Calculations on a germanium atom occupying a zirconium lattice site neighboring a nitrogen atom occupying an oxygen lattice site (Ge(Zr)–N(O)) in baddeleyite (ZrO2) (charge +4, at a 3-fold site of O, C1 symmetry, local vibrational mode: the highest of 2, mainly a stretch of O-N) with r2SCAN (remark: its lab check passed, but had no case like this) yield an isotopic shift in harmonic frequency on replacing the defect's ¹⁴N with ¹⁵N of -23.7 cm-1 and a change in harmonic vibrational frequency on ¹⁸O labelling of one ¹⁶O lying 1.29 Å from the N of the defect of -27.5 cm-1.

With PBEsol, we obtain for the band of the O-H stretch of hydrogen-bonded OH bonded to two Hf (the 3rd highest in wavenumber of 3 such; one mode per cell) at the reacting site after the step O-H* + TiCl4 → O-TiCl3* + HCl on hydroxylated m-HfO2(-111) (2.3 terminal OH and 2.3 μ-OH per nm²) (1.3 nm² supercell) (remark: not checked against measurements; the product may have lower forms) an out-of-plane IR intensity per cell of 33 km/mol.

With PBEsol, we obtain for O diffusion along the Σ7(321)[-111] STGB in fcc Au (remark: the same calculation in r2SCAN missed its lab check) a solute segregation energy from the preferred site in bulk gold (negative for binding) of -0.59 eV.

With RPBE//r²SCAN+rVV10, we obtain for the reaction N-H* + Ga(NMe2)3 → N-Ga(NMe2)2* + HNMe2 (first ligand exchange) on GaN(10-10) fully covered by NH2 on the top Ga sites and H on the top N sites, one per site (surface cell area 0.99 nm²) (remark: not checked against measurements) a ΔE_ads before reaction (negative if bound) of 0.62 eV, an E(separated products) − E(separated reactants) of 1.21 eV, a reaction energy ΔE, separated reactants → separated products, at the most favorable site found of -0.14 eV, an E(adsorbed products) − E(separated reactants), before desorption of 1.13 eV and an E_des of the gaseous product of 0.08 eV.

With r²SCAN ΔSCF, we obtain for a hafnium atom occupying an indium lattice site neighboring a zinc atom occupying an indium lattice site (Hf(In)–Zn(In)) in bixbyite In2O3 (charge 0, on the In site with 6 O at 2.13 to 2.23 Å and the In site with 6 O at 2.18 Å, atom: Zn with 6 O at 2.11 to 2.34 Å, part of the defect) (remark: such values missed their lab check, which had only other elements) a Zn 2p BE shift referenced to the zinc-on-indium defect with charge -1 of 0.51 eV, an initial-state term of ΔE_B(Zn 2p) (reference: Zn on the In site, defect charge -1) of 0.51 eV and a final-state relaxation contribution to the Zn 2p BE shift (reference: Zn on the In sublattice at charge -1) of 0.00 eV.

With PBEsol + Kubo-Greenwood, we obtain for N atoms dispersed at random in the lattice interstices of hexagonal Co (space group P63/mmc) (concentration of 12.0 per 100 lattice sites, magnetic moments initialized parallel, no lattice vibrations, isotropic average) (remark: not checked against measurements; functionals differ widely on it) a spin-resolved residual resistivity for spin aligned with the starting magnetization of 160 micro-ohm cm and a residual resistivity ρ_↓ of the spin channel antiparallel to the initial magnetic moments of 150 micro-ohm cm.

With r2SCAN, we obtain for Al at the coincidence interface of W(001) with TiN(001) (one solute atom per 0.80 nm², matched at 8:9 surface cells, rotated by 45°, TiN strained by -0.2% and -0.2%) (remark: not checked against measurements; an idealized interface, with no sites tried inside the TiN) a fracture-surface segregation energy of a solute from a substitutional site in bulk W to the TiN fracture surface, negative if bound of 1.12 eV.

Calculations on GaAs (F-43m) with Tl on 6.25% of the Ga sites (1.4×10²¹ cm⁻³) (periodic array of neutral dopants, at the undoped r2SCAN lattice, no spin-orbit coupling) with HSE06 on r²SCAN geometries (remark: not checked against measurements) yield a number of free charge carriers in the host bands per impurity atom of 0.00, a computed undoped host band gap of 1.300 eV and a computed doped-supercell band gap (filled to empty bands, sampled k-points) of 1.223 eV.

With HSE06, we obtain for a Si dangling bond (backed by two Si and one Ge, a model of the Pb1 centre) with added S near the interface of SiO2 on Si0.75Ge0.25(001) strained to the silicon lattice (located in Si0.75Ge0.25, interface 1 at a distance of 1.0 Å) (remark: one site in one model; the passivant also bonds to other atoms; its depth differs with its charge) a total spin magnetization in charge state -1 of 0.00 μB, a d_min of the S atom (bond to Si, q = -1) of 2.103 Å and an IAO charge of the S atom, charge state -1 of -0.40 e.

Calculations on the reaction O-Mn(iPr-amd)* + H2O → O-Mn(OH)* + HiPr-amd (co-reactant's ligand exchange; following O-H* + Mn(iPr-amd)2 → O-Mn(iPr-amd)* + HiPr-amd; the grafted Mn is bonded to one O and one OH of the surface; iPr-amd = N,N'-diisopropylacetamidinato) on low-cristobalite SiO2(101) with 4.9 single silanol groups per square nanometre (surface cell area 1.63 nm²) with transition-state theory on RPBE//r²SCAN+rVV10 (remark: r2SCAN+rVV10 missed its lab check on barriers; a higher saddle may lie on the way; a lower path may exist; the saddle may be that of another motion) yield a log10 of the gas-surface reaction rate in s⁻¹ per free site at a reactant gas pressure of 1 Torr and 100 °C of 2.2, a log10 of the gas-surface reaction rate in s⁻¹ per free site at a reactant gas pressure of 1 Torr and 200 °C of 2.5, a log10 of the gas-surface reaction rate in s⁻¹ per free site at a reactant gas pressure of 1 Torr and 300 °C of 2.6, a log10 of the gas-surface reaction rate in s⁻¹ per free site at a reactant gas pressure of 1 Torr and 400 °C of 2.8, a log10 of the rate constant in s⁻¹ from the adsorbed state at 100 °C of 10.0 and a log10 of the rate constant in s⁻¹ from the adsorbed state at 200 °C of 11.0.

Calculations on an O atom (bonded to 3 In and 1 Zn; 3.62 Å from the defect) at interstitial H (charge -1; as a hydroxyl; nearest metals Ga at 2.3 Å, In at 2.5 Å, Ga at 2.5 Å, In at 2.6 Å and In at 2.9 Å) in a-In–Ga–Zn–O with cation ratio In:Ga:Zn = 3:2:1 with r2SCAN (remark: such values missed their lab check; a learned potential made the glass; metals trap two of the electrons, and in HSE06 such forms are almost never as stable as charge +1; includes a lasting rearrangement of the glass) yield a ¹⁷O QCC (C_Q) of 1.93 MHz and a η_Q of 0.55.

With r²SCAN molecular dynamics, we obtain for the recoil ejection of AlCl from the surface of Cl-modified Al(111) (1.2 Cl nm⁻² added to the bare surface) (kick along the outward normal to the group fragment of 1 Al and 1 Cl as a whole, which has 6 Al-Al bonds to the surface and whose Al lies 2.18 Å below the highest atom, 0.83 nm² cell at 0 K, one trajectory after a recoil of 2.819 eV) a force pulling the fragment of 1 Al and 1 Cl back (at 17.19 fs) of 0.44 eV/Å, a force pulling the fragment of 1 Al and 1 Cl back (at 35.85 fs) of 1.09 eV/Å, a force pulling the fragment of 1 Al and 1 Cl back (at 57.03 fs) of 1.48 eV/Å, a force pulling the fragment of 1 Al and 1 Cl back (at 80.34 fs) of 1.26 eV/Å, a force pulling the fragment of 1 Al and 1 Cl back (at 115.4 fs) of 0.66 eV/Å and a force pulling the fragment of 1 Al and 1 Cl back (at 162.15 fs) of 0.29 eV/Å.

Calculations on the second intermediate in the aqueous cleavage of the Ti-O bond of Ti(OH)3-OSi(OH)3 (a cluster model of a silicate of Ti) by H2O2 (keeping its O-O bond) (3 further explicit waters, etchant at 1 mol/L, a path on which the metal first binds the new group; at this point: with the bond whole and a new group other than water on the metal) with B3LYP-D4/C-PCM yield a titanium–oxygen separation along the bond to the leaving group of 1.869 Å.

With LAK on r²SCAN geometries, we obtain for an O atom (bonded to 2 In and 2 Zn; 2.84 Å from the defect) at interstitial H (charge +1; as a hydroxyl; nearest metals In at 2.5 Å, Zn at 2.6 Å, In at 2.6 Å, Zn at 2.7 Å and Zn at 2.8 Å) in amorphous In-Ga-Zn oxide (In:Ga:Zn = 2:1:3) (remark: such values missed their lab check; a learned potential made the glass) a ¹⁷O QCC (C_Q) of -3.40 MHz.

With PBEsol, we obtain for the band of the bend of NH bonded to two B and Si (mixed with the bend of NH bonded to two Si; the lower in wavenumber of 2 such; one mode per cell) at the reacting site after the step N-H* + B2H6 → N-B2H5* + H2 on β-Si3N4(0001) with 6.0 NH2 and 6.0 NH per nm² (1.5 nm² cell) (remark: such values missed their lab check in r2SCAN+rVV10; the product may have lower forms) a wave number (harmonic) of 1164 cm-1.

With ωB97M-V/SMD//B3LYP-D4, we obtain for the Ti(OH)3-OSi(OH)3 + OH⁻ reaction in water (Ti–O bond breaking, Ti silicate cluster model) (hydrolysis reaction, 3 additional explicit waters, etchant concentration 1 mol/L) (remark: this method missed its lab check; the vibrations don't confirm a saddle; the metal has fewer neighbors than in many solids, so may react far more easily than its film; the metal may hold too few waters; ωB97M-V's barriers on metals are below measured ones; forms with a further bridge, which can be much lower, were left out) a gas-phase electronic energy component of the Gibbs free energy of activation at 25 °C of 63.3 kJ/mol, a zero-point energy contribution to the Gibbs free energy of activation at 25 °C of -7.0 kJ/mol, a thermal enthalpy contribution to the Gibbs free energy of activation at 25 °C of 0.3 kJ/mol and an entropy correction (-TΔS) to the Gibbs activation energy at 25 °C of -5.4 kJ/mol.

With RPBE ΔSCF on r²SCAN+rVV10 geometries, we obtain for a Cl atom (bonded to W, and to 2 Mo of the surface) of intact adsorbed WOCl4 on bare Mo(110) (coverage 0.89 per nm²) (remark: not checked against measurements; partly dissociated, with a bond stretched by over 18%; at best metastable, as a reacted form is lower) a ΔBE(Cl 2p3/2) vs. Cl bonded to W in WOCl4(g) (adsorbate-free surface work function Φ added) of -2.31 eV.

Calculations on CH3CH(CH2)CH3 adsorbed on the Al-terminated Al3Ta(110) surface precovered with 17.2 Al atoms/nm² (1.4 nm² surface supercell) with rev-vdW-DF2 (remark: this method missed its lab check on clean surfaces; the surface itself rearranges) yield a formation energy referenced to gas-phase CH4 and H2 of 2.34 eV and a change in adsorption energy relative to the clean surface (positive = weaker binding) of 0.26 eV.

With HISS + transition-state theory with a kT/h prefactor, we obtain for a regular gallium–oxygen bond near the interface of Al2O3 on GaN(0001) (0.1 Å into the amorphous Al2O3 from interface 1, the Ga face, (0001), of GaN against Al2O3, total charge 0, reaction: among the atoms of Ga-O + HF, a step that breaks Ga-O, Al-F, O-H and Al-F and forms Ga-F, O-H, O-Al and O-Al) (remark: one path at one site in one model; a more direct path may be much lower; not checked against measurements) a base-10 logarithm of the zero-point-corrected forward rate in s⁻¹ at 125 °C of -13.3, a base-10 logarithm of the zero-point-corrected forward rate in s⁻¹ at 400 °C of -2.4, a log10(k_rev/s⁻¹) with zero-point energy correction at 125 °C of 2.8 and a log10(k_rev/s⁻¹) with zero-point energy correction at 400 °C of 7.2.

With HSE06, we obtain for substitutional mercury (Hg(C)) in cubic diamond (C) (charge 0, spin 1, about C2v symmetry, nucleus: Hg with 4 C at 1.91 to 1.96 Å, part of the defect, 1.96 Å from the atom with the most spin) (remark: the isotropic part lacks core polarization) an A_iso(¹⁹⁹Hg) of -965 MHz and an anisotropic ¹⁹⁹Hg hyperfine constant b (A∥ = a + 2b) of -168 MHz.

Calculations on a hafnium atom occupying an aluminum lattice site neighboring a titanium atom occupying an aluminum lattice site (Hf(Al)–Ti(Al)) in wurtzite AlN (charge 0, spin 1, about C1 symmetry, nucleus: Al with 4 N at 1.85 to 1.90 Å, 3.15 Å from the atom with the most spin) with r²SCAN on HSE06 geometries (remark: the isotropic part lacks core polarization) yield a ²⁷Al isotropic hyperfine coupling constant of 22.3 MHz and a ²⁷Al anisotropic hyperfine constant b (A∥ = a + 2b) of 1.23 MHz.

With rev-vdW-DF2//r²SCAN+rVV10, we obtain for the reaction P2(g) → P2* (adsorption of a growth species) on clean GaAs (110) (surface cell area 1.35 nm²) (remark: not checked against measurements) an adsorption energy E_ads (negative if bound) of -0.92 eV.

With HSE06 ΔSCF on r²SCAN geometries, we obtain for an O atom (neighbours Ga at 1.82 Å (which has 4 O), Zn at 2.04 Å (4 O), In at 2.20 Å (6 O), In at 2.64 Å (5 O); 2.39 Å from the defect) at interstitial H (charge -1; as H on metal; nearest metals Zn at 1.9 Å, In at 1.9 Å, In at 2.1 Å, In at 3.1 Å and In at 3.2 Å) in a-In–Ga–Zn–O with cation ratio In:Ga:Zn = 3:1:1 (remark: not checked against measurements; a learned potential made the glass; usually not the lowest form at this charge; includes a lasting rearrangement of the glass; without the cell's charged background, about 0.2 eV higher per unit of positive charge) a core-electron binding energy shift ΔCEBE of O 1s from the O mean in the defect-free film of -0.48 eV.

Calculations on the reaction AlH(MeCp)* → Al(MeCp)* + H* on Al-terminated D023-ZrAl3(110) with harmonic transition-state theory on optB88-vdW//rev-vdW-DF2 (remark: the same calculation in rev-vdW-DF2 missed its lab check on barriers) yield a log10 of the rate constant of the forward reaction in s⁻¹ at 200 °C of 11.0, a log10 of the rate constant of the forward reaction in s⁻¹ at 300 °C of 11.4, a log10 of the rate constant of the forward reaction in s⁻¹ at 400 °C of 11.6 and a log10 of the reverse reaction rate per site in s⁻¹ at unit coverages and 300 °C of 12.0.

Calculations on the reaction AlH3(N(CH3)3)* → AlH2(N(CH3)3)* + H* on Al/Co-terminated CoAl(110) precovered with 14.3 Al per nm² (0.91 nm² surface supercell) with optB88-vdW//rev-vdW-DF2 (remark: the same calculation in rev-vdW-DF2 missed its lab check on clean surfaces' barriers; the barrier may be too high, as the path starts above the reactants' lowest state) yield an activation barrier relative to the adsorbed reactant of 0.50 eV, an apparent activation energy relative to the gas-phase reactant of -1.24 eV and a change in transition-state energy from the clean surface, with both energies relative to the gas of 2.00 eV.

With r2SCAN, we obtain for cubic CoSi (space group P213) (B20 structure, tension along [111], transverse stresses relaxed) (remark: this method missed its lab check) an ideal tensile strength (first maximum of the true stress) of 33.4 GPa and a theoretical strength as a fraction of the modulus of elasticity E of 0.097.

Calculations on Mn migration by the vacancy mechanism in MoC (space group P-6m2) (on Mo's site, paired with a vacancy of Mo) with r2SCAN (remark: not checked against measurements) yield a binding energy of the solute–vacancy pair (positive values mean binding) of 0.12 eV.

Calculations on argon at an interstitial site (Ar(i)) in FeSi-type RuSi (atoms exchanged with reservoirs of the pure elements) with r²SCAN with HSE06 band edges (remark: an unsure finite-size correction; a lower state may be missing; not checked against measurements) yield a ΔH_f (E_F = E_VBM + E_g/2) of 12.60 eV and a ground-state defect charge for E_F − E_V = E_g/2 of 2 e.

With r²SCAN+rVV10//rev-vdW-DF2, we obtain for decomposition of adsorbed CH3CCHCCH2 to adsorbed CH2CCHC and adsorbed CH3 on Co/Si-terminated CoSi2(110) (remark: the same calculation in rev-vdW-DF2 missed its lab check) an activation barrier relative to the adsorbed reactant of 1.81 eV.

Calculations on the gas-phase ion-pair formation e⁻ + ScH(NEtMe)2 → ScH(NEtMe)⁻ (rearranged) + NEtMe⁺ (rearranged) + e⁻ with ωB97M-V//ωB97X-D3(BJ) (remark: not checked against measurements) yield a 0 K thermochemical threshold energy of 8.39 eV.

With HSE06-D3(BJ)//r²SCAN+rVV10, we obtain for a neutral Ga atom on Si's site in clean Si(001)-2×1, strained by +3.0% in its plane (2.51 nm² cell) (remark: r2SCAN+rVV10 missed its lab check; a bare dimer is flat rather than buckled in some state; a structure isn't fully relaxed; its electronic state is in doubt; on this stretched face a flat dimer may be lower; the reference has a trapped carrier, so it depends on that one's depth) a layer-9-to-top-layer segregation energy, negative values favour segregation of -1.37 eV, a segregation energy from the ninth to the second atomic layer, negative if favourable of -0.83 eV, an energy change on moving the atom from the ninth to the third layer, between dimer rows of -0.64 eV, an energy change on moving the atom from the ninth to the fourth layer, between dimer rows of -0.45 eV and an energy of the atom in the sixth layer relative to the ninth layer of -0.18 eV.

Calculations on a magnesium atom occupying a silicon lattice site neighboring a silicon-on-carbon antisite defect (Mg(Si)–Si(C)) in 4H-SiC (space group P63mc) (kk configuration on the C and Si sublattices, M = 1 μ_B (q = +1) and 0 μ_B (q = 0), metastable structure at q = +1) with DD-r²SCAN (remark: one charge is never the lowest (negative U); such values missed their lab check) yield a classical (Franck-Condon) emission energy for radiative electron capture at charge +1 of 2.67 eV, an optical ionization energy (vertical) for electron detrapping from charge 0 of 3.15 eV, a vertical transition energy for radiative hole capture, initial charge state 0 of 0.36 eV and a vertical hole photoionization energy of the defect in charge state +1 of 0.83 eV.